First-principles data

Calculations on tetragonal Mg2Ir3PdSn4 intermetallic [P-4m2, tetragonal] with r2SCAN meta-GGA yield a real relative permittivity (n² − k²) at 633 nm of -4.9 and an Im(ε) at 633 nm of 23.
With r2SCAN meta-GGA, we obtain for hexagonal C2 Ge1 S1 Ti4 [P-6m2, hexagonal] a real relative permittivity (n² − k²) at 633 nm of 0.08 and an Im(ε) at 633 nm of 19.
Calculations on orthorhombic La4 S1 Sb1 Se2 [Imma, orthorhombic] with r²SCAN+rVV10 yield a real relative permittivity (n² − k²) at 633 nm of 2.9 and an Im(ε) at 633 nm of 2.8.
Calculations on TaAu4 [I4/mmm] with r2SCAN meta-GGA yield a real relative permittivity (n² − k²) at 633 nm of -12 and an Im(ε) at 633 nm of 14.
Calculations on ThNi2P2 [P4/nmm] with r2SCAN meta-GGA yield a real relative permittivity (n² − k²) at 633 nm of 6.3 and an Im(ε) at 633 nm of 21.
Calculations on tetragonal cerium ruthenium silicide CeRu2Si2 [I4/mmm, tetragonal] with r2SCAN meta-GGA yield a real relative permittivity (n² − k²) at 633 nm of 6.1 and an Im(ε) at 633 nm of 17.
Calculations on Y2Al2Ge [Cmcm] with r2SCAN meta-GGA yield a real relative permittivity (n² − k²) at 633 nm of 7.8 and an Im(ε) at 633 nm of 16.
With r2SCAN meta-GGA, we obtain for Nd2Ru3Ge5 [Ibam] a real relative permittivity (n² − k²) at 633 nm of 9.3 and an Im(ε) at 633 nm of 17.
Calculations on hexagonal lanthanum platinum antimonide LaPtSb [P6_3/mmc, hexagonal] with r²SCAN+rVV10 yield a real relative permittivity (n² − k²) at 633 nm of 6.2 and an Im(ε) at 633 nm of 18.
Calculations on hexagonal YMg3Cu2 intermetallic [P6_3/mmc, hexagonal] with r2SCAN meta-GGA yield a real relative permittivity (n² − k²) at 633 nm of -10 and an Im(ε) at 633 nm of 11.
With r2SCAN meta-GGA, we obtain for β-NiAl a real relative permittivity (n² − k²) at 633 nm of 1.7 and an Im(ε) at 633 nm of 6.2.
With r2SCAN meta-GGA, we obtain for cubic hafnium tantalum carbide HfTa3C4 [Pm-3m, cubic] a real relative permittivity (n² − k²) at 633 nm of -6.2 and an Im(ε) at 633 nm of 6.7.
Calculations on orthorhombic Ag2 Sb1 Te1 [Amm2, orthorhombic] with r2SCAN meta-GGA yield a real relative permittivity (n² − k²) at 633 nm of -6.1 and an Im(ε) at 633 nm of 8.8.
With r2SCAN meta-GGA, we obtain for TmRu2Si2 [I4/mmm] a real relative permittivity (n² − k²) at 633 nm of 6.0 and an Im(ε) at 633 nm of 14.
With r2SCAN meta-GGA, we obtain for Ba2Zn15Al2 [R-3m] a real relative permittivity (n² − k²) at 633 nm of -19 and an Im(ε) at 633 nm of 44.
With r2SCAN meta-GGA, we obtain for cubic CaNi4Sn12 intermetallic [Im-3, cubic] a real relative permittivity (n² − k²) at 633 nm of -9.7 and an Im(ε) at 633 nm of 31.
Calculations on tetragonal LaZr2Pd9 intermetallic [P4/mmm, tetragonal] with r2SCAN meta-GGA yield a real relative permittivity (n² − k²) at 633 nm of 28 and an Im(ε) at 633 nm of 33.
With r2SCAN meta-GGA, we obtain for orthorhombic ytterbium platinum germanide YbPtGe2 [Immm, orthorhombic] a real relative permittivity (n² − k²) at 633 nm of 1.1 and an Im(ε) at 633 nm of 17.
With r2SCAN meta-GGA, we obtain for monoclinic niobium platinum silicide Nb2PtSi2 [C2/m, monoclinic] a real relative permittivity (n² − k²) at 633 nm of 4.7 and an Im(ε) at 633 nm of 21.
Calculations on tetragonal VW4Cr intermetallic [P4/mmm, tetragonal] with r2SCAN meta-GGA yield a real relative permittivity (n² − k²) at 633 nm of 2.0 and an Im(ε) at 633 nm of 28.
Calculations on hexagonal zirconium ruthenium gallium germanide Zr3RuGa3Ge2 [P-62m, hexagonal] with r2SCAN meta-GGA yield a real relative permittivity (n² − k²) at 633 nm of 5.8 and an Im(ε) at 633 nm of 22.
Calculations on cubic nickel zinc germanide Ni2Zn3Ge [Fd-3m, cubic] with r2SCAN meta-GGA yield a real relative permittivity (n² − k²) at 633 nm of -3.7 and an Im(ε) at 633 nm of 30.
Calculations on Pt with r2SCAN meta-GGA yield a real relative permittivity (n² − k²) at 633 nm of -26 and an Im(ε) at 633 nm of 22.
Calculations on TaNbAl6 [P4/mmm] with r2SCAN meta-GGA yield a real relative permittivity (n² − k²) at 633 nm of 20 and an Im(ε) at 633 nm of 32.